compound & symmetry & theory & result \\
\hline
CaBi2RhO6 & P21/c & DFT-r2SCAN & mean atoms-in-molecules (AIM) charge on Ca 1.59 e; mean atoms-in-molecules (AIM) charge on Bi 1.90 e; mean atoms-in-molecules (AIM) charge on Rh 1.58 e; mean atoms-in-molecules (AIM) charge on O -1.16 e \\
IrNaCs$_{2}$F$_{6}$ & Fm$\bar{3}$m & DFT-r2SCAN & mean atoms-in-molecules (AIM) charge on Cs 0.92 e; mean atoms-in-molecules (AIM) charge on Na 0.92 e; mean atoms-in-molecules (AIM) charge on Ir 1.69 e; mean atoms-in-molecules (AIM) charge on F -0.74 e \\
Sn$_{3}$RbAs$_{3}$ & Pnma & r2SCAN+rVV10 & mean atoms-in-molecules (AIM) charge on Rb 0.77 e; mean atoms-in-molecules (AIM) charge on Sn 0.54 e; mean atoms-in-molecules (AIM) charge on As -0.79 e \\
Ga$_{2}$ZnLa$_{8}$ & C2/m & DFT-r2SCAN & mean atoms-in-molecules (AIM) charge on La 0.65 e; mean atoms-in-molecules (AIM) charge on Zn -1.64 e; mean atoms-in-molecules (AIM) charge on Ga -1.78 e \\
Cu$_{8}$CaAs$_{4}$ & I4/m & DFT-r2SCAN & mean atoms-in-molecules (AIM) charge on Ca 1.48 e; mean atoms-in-molecules (AIM) charge on Cu 0.17 e; mean atoms-in-molecules (AIM) charge on As -0.71 e \\
BiGaCoLa$_{2}$ & P4/mmm & r2SCAN+rVV10 & mean atoms-in-molecules (AIM) charge on La 1.27 e; mean atoms-in-molecules (AIM) charge on Co -0.97 e; mean atoms-in-molecules (AIM) charge on Ga -0.16 e; mean atoms-in-molecules (AIM) charge on Bi -1.42 e \\
Sr3NiAg & C2/m & DFT-r2SCAN & mean atoms-in-molecules (AIM) charge on Sr 0.99 e; mean atoms-in-molecules (AIM) charge on Ni -1.31 e; mean atoms-in-molecules (AIM) charge on Ag -1.67 e \\
Pd$_{2}$SrSb & Pnma & DFT-r2SCAN & mean atoms-in-molecules (AIM) charge on Sr 1.40 e; mean atoms-in-molecules (AIM) charge on Pd -0.65 e; mean atoms-in-molecules (AIM) charge on Sb -0.11 e \\
Ga$_{2}$AgNi$_{2}$ & P4/mbm & DFT-r2SCAN & mean atoms-in-molecules (AIM) charge on Ni -0.26 e; mean atoms-in-molecules (AIM) charge on Ag -0.03 e; mean atoms-in-molecules (AIM) charge on Ga 0.28 e \\
SrAg3Al & Cmcm & DFT-r2SCAN & mean atoms-in-molecules (AIM) charge on Sr 1.38 e; mean atoms-in-molecules (AIM) charge on Ag -0.74 e; mean atoms-in-molecules (AIM) charge on Al 0.85 e \\
Sn$_{2}$InLaCl$_{8}$ & P$\bar{1}$ & r2SCAN+rVV10 & mean atoms-in-molecules (AIM) charge on La 2.13 e; mean atoms-in-molecules (AIM) charge on In 0.83 e; mean atoms-in-molecules (AIM) charge on Sn 1.34 e; mean atoms-in-molecules (AIM) charge on Cl -0.71 e \\
Ga$_{5}$Ag$_{6}$ & C2/m & DFT-r2SCAN & mean atoms-in-molecules (AIM) charge on Ag -0.15 e; mean atoms-in-molecules (AIM) charge on Ga 0.18 e \\
Np$_{2}$Rb$_{3}$CsTe$_{6}$ & C2/m & r2SCAN+rVV10 & mean atoms-in-molecules (AIM) charge on Cs 0.72 e; mean atoms-in-molecules (AIM) charge on Rb 0.79 e; mean atoms-in-molecules (AIM) charge on Np 1.69 e; mean atoms-in-molecules (AIM) charge on Te -1.08 e \\
BaCuZn & C2/m & DFT-r2SCAN & mean atoms-in-molecules (AIM) charge on Ba 1.09 e; mean atoms-in-molecules (AIM) charge on Cu -0.67 e; mean atoms-in-molecules (AIM) charge on Zn -0.42 e \\
UK$_{2}$Br$_{2}$Cl$_{4}$ & C2/m & r2SCAN+U & mean atoms-in-molecules (AIM) charge on K 0.89 e; mean atoms-in-molecules (AIM) charge on U 2.37 e; mean atoms-in-molecules (AIM) charge on Br -0.69 e; mean atoms-in-molecules (AIM) charge on Cl -0.69 e \\
perovskite NiNaF$_{3}$ & - & r2SCAN+U & mean atoms-in-molecules (AIM) charge on Na 0.91 e; mean atoms-in-molecules (AIM) charge on Ni 1.49 e; mean atoms-in-molecules (AIM) charge on F -0.80 e \\
KHf2N3 & Cmcm & DFT-r2SCAN & mean atoms-in-molecules (AIM) charge on K 0.76 e; mean atoms-in-molecules (AIM) charge on Hf 2.32 e; mean atoms-in-molecules (AIM) charge on N -1.80 e \\
ordered Mg$_{2}$In$_{2.5}$Al$_{0.5}$ & P4/mmm & DFT-r2SCAN & mean atoms-in-molecules (AIM) charge on Mg 1.42 e; mean atoms-in-molecules (AIM) charge on In -1.18 e; mean atoms-in-molecules (AIM) charge on Al 0.22 e \\
BiTi$_{3}$Hf & C2/m & DFT-r2SCAN & mean atoms-in-molecules (AIM) charge on Hf 0.29 e; mean atoms-in-molecules (AIM) charge on Ti 0.37 e; mean atoms-in-molecules (AIM) charge on Bi -1.39 e \\
InIrTiMg & P4mm & DFT-r2SCAN & mean atoms-in-molecules (AIM) charge on Mg 1.57 e; mean atoms-in-molecules (AIM) charge on Ti 1.36 e; mean atoms-in-molecules (AIM) charge on Ir -2.05 e; mean atoms-in-molecules (AIM) charge on In -0.88 e \\
AuBa$_{5}$P & P2$_{1}$/m & r2SCAN+rVV10 & mean atoms-in-molecules (AIM) charge on Ba 0.76 e; mean atoms-in-molecules (AIM) charge on Au -1.87 e; mean atoms-in-molecules (AIM) charge on P -1.91 e \\
CoSb$_{2}$F$_{12}$ & P$\bar{1}$ & r2SCAN+U+rVV10 & mean atoms-in-molecules (AIM) charge on Co 1.61 e; mean atoms-in-molecules (AIM) charge on Sb 3.40 e; mean atoms-in-molecules (AIM) charge on F -0.70 e \\
Pu$_{2}$CeCs$_{3}$Te$_{6}$ & C2/m & r2SCAN+rVV10 & mean atoms-in-molecules (AIM) charge on Cs 0.76 e; mean atoms-in-molecules (AIM) charge on Ce 1.72 e; mean atoms-in-molecules (AIM) charge on Pu 1.64 e; mean atoms-in-molecules (AIM) charge on Te -1.21 e \\
SnZn$_{3}$Ti$_{12}$ & Pmmm & DFT-r2SCAN & mean atoms-in-molecules (AIM) charge on Ti 0.57 e; mean atoms-in-molecules (AIM) charge on Zn -1.68 e; mean atoms-in-molecules (AIM) charge on Sn -1.82 e \\
Ti$_{3}$In$_{2}$Se$_{6}$ & P$\bar{1}$ & DFT-r2SCAN & mean atoms-in-molecules (AIM) charge on In 0.72 e; mean atoms-in-molecules (AIM) charge on Ti 1.63 e; mean atoms-in-molecules (AIM) charge on Se -1.06 e \\
CuPdSe3 & P21/m & DFT-r2SCAN & mean atoms-in-molecules (AIM) charge on Cu 0.48 e; mean atoms-in-molecules (AIM) charge on Pd 0.26 e; mean atoms-in-molecules (AIM) charge on Se -0.25 e \\
CoTi$_{3}$ & I$\bar{4}$2m & DFT-r2SCAN & mean atoms-in-molecules (AIM) charge on Ti 0.76 e; mean atoms-in-molecules (AIM) charge on Co -2.27 e \\
Ti$_{5}$C$_{4}$N & R$\bar{3}$m & DFT-r2SCAN & mean atoms-in-molecules (AIM) charge on Ti 1.81 e; mean atoms-in-molecules (AIM) charge on C -1.83 e; mean atoms-in-molecules (AIM) charge on N -1.74 e \\
ZnPd$_{5}$Mg$_{2}$ & Pbam & DFT-r2SCAN & mean atoms-in-molecules (AIM) charge on Mg 1.61 e; mean atoms-in-molecules (AIM) charge on Pd -0.72 e; mean atoms-in-molecules (AIM) charge on Zn 0.39 e \\
RhCoV$_{2}$ & P4/mmm & DFT-r2SCAN & mean atoms-in-molecules (AIM) charge on V 0.93 e; mean atoms-in-molecules (AIM) charge on Co -0.59 e; mean atoms-in-molecules (AIM) charge on Rh -1.28 e \\
Co$_{9}$Sc$_{2}$La & R$\bar{3}$m & DFT-r2SCAN & mean atoms-in-molecules (AIM) charge on La 1.32 e; mean atoms-in-molecules (AIM) charge on Sc 1.50 e; mean atoms-in-molecules (AIM) charge on Co -0.48 e \\
Ti$_{2}$PTe & R3m & DFT-r2SCAN & mean atoms-in-molecules (AIM) charge on Ti 1.41 e; mean atoms-in-molecules (AIM) charge on P -1.78 e; mean atoms-in-molecules (AIM) charge on Te -1.03 e \\